DFT results

| Compound | Case | Theory | Remark | E(pre-reaction complex) − E(empty glass) − E(free molecule) [eV] |
|---|---|---|---|---|
| BPSG oxide with atomic ratios B/Si = 3/14 and P/Si = 2/14 (simulation cell Si28B6P4O75) | reaction P=O + HF → P(F)-OH of one molecule with one P=O bond, at one 1.45 Å bond picked as typical, with the attacked P bonded to O at 1.45, O at 1.57, O at 1.57 and O at 1.58 Å, and the double bond's O to P at 1.45 Å, the 2nd of 2 such | rev-vdW-DF2 on r²SCAN+rVV10 geometries | not checked against measurements; the glass is a bond-switching model | -0.79 |
| a-SiCN:H (39 at.% H, Si36N22C28H54) | reaction Si-CH3 + NH3 → Si-NH2 + CH4 of one molecule with one Si-CH3 bond, scissile bond of 1.87 Å chosen to give a low-energy transition structure, attacked Si center bearing 2 N and 2 C, departing C bearing 3 H and 1 Si, angled 109°, 110° and 114° from that bond | r²SCAN on r²SCAN+rVV10 geometries | not checked against measurements; the glass is a bond-switching model | -0.06 |
| Si27C18O45H54 model of organosilicate glass (SiCOH) with a methyl-to-silicon ratio of 2:3 | reaction Si-CH3 + HF → Si-F + CH4 of one molecule with one Si-CH3 bond, single typical site: bond length 1.84 Å, Si under attack with 3 O and 1 C neighbors, departing C with 3 H and 1 Si neighbors and angles to the bond of 110°, 111° and 111° | PBE0-D3(BJ) on r²SCAN+rVV10 geometries | not checked against measurements; the glass is a bond-switching model | -0.39 |
| amorphous fluorinated silicon oxide (SiOF) with 7 at.% fluorine (simulation cell Si36F8O68) | reaction Si-F + NH3 → Si-NH2 + HF of one molecule with one Si-F bond, one site selected for low final-state energy, d(Si–F) = 1.58 Å, attacked Si with 1 F and 3 O neighbors, leaving F with 1 Si | r²SCAN+rVV10 | not checked against measurements; the glass is a bond-switching model | -0.36 |
| a-SiN:H ([H] = 20 at.%, cell composition Si44N62H26) | reaction Si-H + H2 → Si-H + H2 of one molecule with one Si-H bond, one representative bond, length 1.45 Å, reacting Si center with 1 H and 3 N neighbors, departing H with 1 Si | r²SCAN+rVV10 | not checked against measurements; the glass is a bond-switching model | 0.51 |
| phosphosilicate glass with one P to eight Si (modelled as Si32P4O74) | reaction P=O + HF → P(F)-OH of one molecule with one P=O bond, at one 1.45 Å bond picked as typical, with the attacked P bonded to O at 1.45, O at 1.57, O at 1.57 and O at 1.58 Å, and the double bond's O to 1 P | PBE0-D3(BJ) on r²SCAN+rVV10 geometries | not checked against measurements; the glass is a bond-switching model | -0.69 |
| SiO2 glass | reaction Si-O + HBr → Si-Br + H-O of one molecule with one Si-O bond, attack on the Si of an SiO4 unit at one 1.63 Å bond chosen for a low saddle point, leaving O shared by 2 Si with a bridging angle of 122° | rev-vdW-DF2 on r²SCAN+rVV10 geometries | not checked against measurements; a learned potential made the glass | -0.50 |
| non-crystalline SiC hydrogenated to 42 at.% H (cell formula Si40C44H60) | reaction Si-Si + NH3 → Si-NH2 + H-Si of one molecule with one Si-Si bond, for cleavage of one 2.47 Å bond chosen for its low TS energy, with attack on Si bound to 3 C and 1 Si, the leaving-group Si joined to 3 C and 1 Si at 101°, 110° and 119° to the cleaved bond | r²SCAN+rVV10 | not checked against measurements; the glass is a bond-switching model | 0.73 |
| CaMgSi2O6 glass | reaction Ca-O + H2O → Ca-OH + H-O of one molecule with one Ca-O bond, at one 2.36 Å bond picked as typical, with the attacked Ca bonded to 6 O, and the leaving O to 1 Si, 1 Mg and 1 Ca at angles of 104° and 129° to the bond | PBE0-D3(BJ) on r²SCAN+rVV10 geometries | not checked against measurements; a learned potential made the glass; other bonds change too; the search is unsure in glasses with a metal | -0.97 |
| amorphous Si4O5N2 | reaction Si-N + H2O → Si-OH + H-N of one molecule with one Si-N bond, at one 1.73 Å bond picked as typical, with the attacked Si bonded to 2 O and 2 N, and the leaving N to 3 Si at angles of 131° and 131° to the bond | r²SCAN on r²SCAN+rVV10 geometries | not checked against measurements; a learned potential made the glass | -0.48 |